{"formula": "Zn3CdS4", "sg": "Amm2", "xc": "DFT (PBE)", "density [g/cm³]": 4.208, "mean distance to the nearest neighbour [Å]": 2.381, "lattice constant a [Å]": 3.924, "lattice constant b [Å]": 7.874, "lattice constant c [Å]": 11.16, "mean distance from the S site to its 4 nearest neighbours [Å]": 2.412}
{"formula": "hexagonal zinc telluride", "sg": "P63mc", "xc": "DFT (PBE)", "density [g/cm³]": 5.426, "mean distance to the nearest neighbour [Å]": 2.675, "lattice constant a [Å]": 4.360, "lattice constant c [Å]": 7.176, "mean distance from the Te site to its 4 nearest neighbours [Å]": 2.677, "experiment": "a = 4.31, c = 7.09 Å (hexagonal high-temperature form, high-temperature form, above 430 C); ZnTe (F-43m): density 5.636 g/cm³ (300 K)"}
{"formula": "VCo3Li2O8", "sg": "R-3m", "xc": "DFT (PBEsol)", "density [g/cm³]": 4.865, "mean distance to the nearest neighbour [Å]": 1.892, "lattice constant a [Å]": 5.717, "lattice constant c [Å]": 13.37, "mean distance from the V site to its 6 nearest neighbours [Å]": 1.894}
{"formula": "PtSnS4", "sg": "P2/m", "xc": "r2SCAN+D3(BJ)", "density [g/cm³]": 5.887, "mean distance to the nearest neighbour [Å]": 2.422, "lattice constant a [Å]": 5.556, "lattice constant b [Å]": 3.609, "lattice constant c [Å]": 6.218, "β of the conventional cell [°]": 90.80}
{"formula": "Al3In3LuMg", "sg": "P-4m2", "xc": "DFT (PBEsol)", "density [g/cm³]": 6.324, "mean distance to the nearest neighbour [Å]": 3.010, "lattice constant a [Å]": 4.335, "lattice constant c [Å]": 8.728, "mean distance from the Al site to its 12 nearest neighbours [Å]": 3.055}
{"formula": "ZrSiO4 (zirconium orthosilicate)", "sg": "P321", "xc": "DFT (PBEsol)", "density [g/cm³]": 2.476, "lattice constant a [Å]": 5.353, "lattice constant c [Å]": 9.907, "mean distance from the Zr site to its 4 nearest neighbours [Å]": 1.940, "experiment": "ZrSiO4 (phase not stated): density 4.7 g/cm³"}
{"formula": "Cd2Zn2STe3", "sg": "Pm", "xc": "DFT (PBEsol)", "density [g/cm³]": 5.591, "mean distance to the nearest neighbour [Å]": 2.566, "lattice constant a [Å]": 7.434, "lattice constant b [Å]": 4.306, "lattice constant c [Å]": 7.558, "β of the conventional cell [°]": 109.0}
{"formula": "Sb4O4SeTe", "sg": "C2/m", "xc": "DFT (PBE)", "density [g/cm³]": 6.683, "mean distance to the nearest neighbour [Å]": 2.309, "lattice constant a [Å]": 12.61, "lattice constant b [Å]": 3.843, "lattice constant c [Å]": 8.022, "β of the conventional cell [°]": 104.4}
{"formula": "InZr3N4", "sg": "Pm-3m", "xc": "DFT (PBEsol)", "density [g/cm³]": 7.595, "mean distance to the nearest neighbour [Å]": 2.299, "lattice constant a [Å]": 4.598, "mean distance from the In site to its 6 nearest neighbours [Å]": 2.299}
{"formula": "rock-salt carborundum", "case": "+1% biaxial strain in the (001) plane", "xc": "DFT (PBEsol)", "density [g/cm³]": 4.002, "mean distance to the nearest neighbour [Å]": 2.002, "shortest distance from Si to its first shell of neighbours [Å]": 2.002, "longest distance from Si to its first shell of neighbours [Å]": 2.039, "strain normal to the (001) plane [%]": -0.839, "experiment": "unstrained SiC (4H, P63mc): density 3.16 g/cm³"}
{"formula": "CrHfC2", "sg": "R-3m", "xc": "DFT (PBE)", "density [g/cm³]": 9.994, "mean distance to the nearest neighbour [Å]": 2.161, "lattice constant a [Å]": 3.141, "lattice constant c [Å]": 14.85, "mean distance from the Cr site to its 6 nearest neighbours [Å]": 2.124}
{"formula": "SnBeP2", "sg": "I-42d", "xc": "DFT (PBEsol)", "density [g/cm³]": 4.034, "mean distance to the nearest neighbour [Å]": 2.259, "lattice constant a [Å]": 5.373, "lattice constant c [Å]": 10.82, "mean distance from the Be site to its 4 nearest neighbours [Å]": 2.174}
{"formula": "InSb (indium(III) antimonide)", "xc": "DFT (PBEsol)", "density [g/cm³]": 5.666, "mean distance to the nearest neighbour [Å]": 2.824, "lattice constant a [Å]": 6.521, "mean distance from the In site to its 4 nearest neighbours [Å]": 2.824, "experiment": "density 5780 kg/m³, or 5.78 g/cm³ (zincblende, 298 K), a = 6.478 Å (300 K)"}
{"formula": "AgPt", "sg": "P63/mmc", "xc": "DFT (PBEsol)", "density [g/cm³]": 16.09, "mean distance to the nearest neighbour [Å]": 2.770, "lattice constant a [Å]": 2.770, "lattice constant c [Å]": 9.411, "mean distance from the Pt site to its 12 nearest neighbours [Å]": 2.807}
{"formula": "In3YN4", "sg": "C2/m", "xc": "DFT (PBEsol)", "density [g/cm³]": 7.808, "mean distance to the nearest neighbour [Å]": 2.325, "lattice constant a [Å]": 14.60, "lattice constant b [Å]": 3.341, "lattice constant c [Å]": 10.99, "β of the conventional cell [°]": 129.1}
{"formula": "Co4MoTi", "sg": "R-3m", "xc": "r2SCAN meta-GGA", "remark": "doubtful", "density [g/cm³]": 8.468, "mean distance to the nearest neighbour [Å]": 2.476, "lattice constant a [Å]": 4.712, "lattice constant c [Å]": 23.22, "mean distance from the Mo site to its 16 nearest neighbours [Å]": 2.796}